PET-MAD-S 1.6 (machine-learned potential) run on orthorhombic La3SnSb2 (Immm) finished: formation energy from the elements = -1.22 eV/atom
HSEsol+SOC run on hexagonal Na3Sr3Sb2Bi (P-62m), (10-10) surface plane, thickness t = 21.3 Å finished: ionization energy = 2.85 eV